Simulation summary

1. ordered GeS1.5Se0.5, Te_S (site 2 of 3) in a sheet, substituted fraction x = 1/18: PBEsol+D3(BJ) (remark: doubtful: it includes the strain energy of another functional's geometry) substitutional energy 1.01 eV
2. Pt4TeS3Se4 (space group P3), neutral Se vacancy (site 2 of 2), 36-atom cell, from the pure elements: rev-vdW-DF2 (remark: doubtful: it includes the strain energy of another functional's geometry) energy of formation 1.43 eV
3. BCT-zinc oxide(100), d_slab = 11.0 Å: DFT (LDA) γ_surf 1.06 J/m^2
4. Al3PAs2 (space group P3m1, trigonal), V_As^× (site 1 of 2), 54-atom host supercell: RPBE largest local spin magnetic moment μ_spin 0.059 Bohr magnetons
5. CsCl-type RuSi (space group Pm-3m), (110) surface, 16.5 Å film: DFT (PBEsol) γ_surf 1.87 J/m^2
6. InGa2AlP4 (space group Cm), (010) surface, 5.9 Å film: DFT (PBEsol) ionization energy 5.63 eV
7. layered LiMoO2(11-20) (space group R-3m, rhombohedral), d_slab = 8.3 Å: DFT (PBE) average DOS within approximately ±0.2 eV of the Fermi level 0.333 states/eV per atom
8. Ni2GaAl2 intermetallic (space group P3m1, trigonal), (11-20)-oriented surface, d_slab = 4.0 Å: DFT (PBEsol) mean distance to the closest neighbouring atom 2.403 Å, vertical distance between the film's topmost and bottommost nuclei 2.183 Å, minimum atomic pair distance r_min 2.387 Å
9. hexagonal GeSb2Te4 (space group R-3m), (10-11) surface, 7.5 Å film: DFT (r2SCAN) average DOS within approximately ±0.2 eV of the Fermi level 0.557 states/eV per atom
10. NaCl-type indium phosphide, C_P, substituted fraction x = 1/16: DFT (PBEsol) (remark: doubtful) substitutional energy 3.28 eV
11. Ta2NbC3 (space group P-3m1), (10-10) surface, 5.4 Å film: rev-vdW-DF2 average DOS within approximately ±0.2 eV of the Fermi level 0.369 states/eV per atom
12. InAs (space group Imm2), Zn substituting for In, under +2.25% of biaxial strain in the (110) plane, 1 in 16: DFT (PBE) lattice constant a 4.268 Å, b 4.463 Å, lattice parameter c 6.312 Å, mean dopant-site bond length (CN = 4) 2.542 Å, relative change in volume per atom -1.111 %